AlGaN₂ (Pmc2₁) by DFT (LDA) (remark: doubtful: it includes the strain energy of another functional's geometry) => mixing energy relative to GaN and AlN in the P63mc structure 2.839 meV atom⁻¹
Al3GaN4 (P63mc) by DFT-PBE => mixing energy relative to GaN and AlN in the P63mc structure 3.268 meV atom⁻¹
Al₅Ga₃N₈ (Cm) by PET-MAD-S 1.6+D3(BJ) (machine-learned potential) => mixing energy relative to GaN and AlN in the P63mc structure 0.165 meV atom⁻¹